| Formula | Symmetry | Case | Theory | Remark | Result |
|---|---|---|---|---|---|
| Cd3Se2Te | I-4m2 | - | r²SCAN | - | lattice parameter along the a axis 4.450 Å; cell parameter along the c axis 18.74 Å; theoretical density 5.573 g/cm³; average nearest-neighbor distance 2.697 Å; average distance from Te to its 4 nearest neighbors 2.810 Å |
| (110)-oriented CoNbTa surface | Fmmm | film thickness 8.5 Å | HSE12 | - | workfunction 4.13 eV |
| NiO5Ti2 | Cmcm | - | GAM | - | maximum local spin moment 1.517 Bohr magnetons |
| (100)-oriented BiBrMgS2 surface | C2/m | film thickness 18.9 Å | rMS-RPBEl | - | electron affinity 3.73 eV |
| SrMgNiGa | R3m | (11-20) surface, 8.5 Å film | r²SCAN | - | workfunction 3.25 eV |
| Ag8Ga4Sr | C2/m | neutral Ag monovacancy (10-fold site), 26-atom cell, μi = μi(pure element) | GGA-PBEsol | - | defect formation enthalpy ΔHf 0.69 eV |
| (110)-oriented La2NiY surface | P4mm | film thickness 7.4 Å | GGA-PBEsol | - | workfunction 2.93 eV |
| Mo6PtGa | Pm-3 | neutral Mo vacancy, 32-atom cell, from the pure elements | SevenNet-0 (machine-learned potential) | - | defect formation enthalpy ΔHf 1.84 eV |
| GeMnSc | P4/nmm | substitutional Cr on the Mn site, substituted fraction x = 1/8 | GGA-PBEsol | doubtful | average DOS within approximately ±0.4 eV of the Fermi level 0.811 states/eV per atom; spin polarization P close to the Fermi level -9.23 %; net μ_spin per cell 14.31 Bohr magnetons; maximum local spin moment 2.196 Bohr magnetons |
| Sn4Zr5 | P63/mcm | substitutional Pb on the Sn site (8-fold site), 12.5% Pb substitution | EV93 | - | average DOS within approximately ±0.4 eV of the Fermi level 0.603 states/eV per atom |
| YRuGa5 | P4/mmm | Co substituting for Ru, 1 in 4 | HSE | - | average DOS within approximately ±0.4 eV of the Fermi level 0.259 states/eV per atom |
| MoTa3W3 | Cm | substitutional Nb on the W site (site 1 of 3), substituted fraction x = 1/12 | r²SCAN+SOC | doubtful: it includes the strain energy of another functional's geometry | substitutional energy 0.03 eV |
| PtSSe3Ta | P3m1 | substitutional Sb on the Se site (site 3 of 3), substituted fraction x = 1/12 | r²SCAN+D3(BJ) | - | substitutional energy 0.90 eV |
| BiSb2Sc4 | I-42d | neutral Sc monovacancy, 28-atom cell, μi = μi(pure element) | PET-OMAD-S (machine-learned potential) | - | defect formation enthalpy ΔHf 1.28 eV |
| AuCu5Ge2Mg8 | C2/m | - | GGA-PBEsol | - | atomic volume 16.2 Å3/atom |
| MgO3V | Cmcm | - | LDA | - | calculated width of the largest electronic gap close to EF 2.504 eV; calculated ε(lowest unoccupied) − ε(highest occupied) 0.462 eV |
| EuF3 | Pnma | - | r²SCAN | - | net magnetization 1.50 μB/atom |
| ordered Cd0.25Zn0.75S0.75Te0.25 | Cm | substitutional P on the S site (site 3 of 3), substituted fraction x = 1/12 | LDA | doubtful: it includes the strain energy of another functional's geometry | substitutional energy 1.45 eV |
| La5O12Sn2 | C2/m | neutral O monovacancy (site 3 of 4), 38-atom cell, μi = μi(pure element) | LDA | doubtful: it includes the strain energy of another functional's geometry | defect formation enthalpy ΔHf 0.53 eV |
| (110)-oriented Al2Ca4N surface | I41/amd | film thickness 8.5 Å | r²SCAN | - | workfunction 2.74 eV |
| ordered AlAs0.75Sb0.25 | P3m1 | - | HSE | - | calculated width of the largest electronic gap close to EF 1.088 eV; calculated ε(lowest unoccupied) − ε(highest occupied) 1.088 eV |
| InTi3 | P4/mmm | - | HSE | - | calculated bandgap energy 0.00 eV |
| (11-20)-oriented BaCuIrNi surface | R3m | film thickness 6.3 Å | HISS | - | calculated bandgap energy 0.00 eV |
| (110)-oriented Rh3V2 surface | Immm | film thickness 8.6 Å | vdW-DF3-opt2 | - | workfunction 5.02 eV |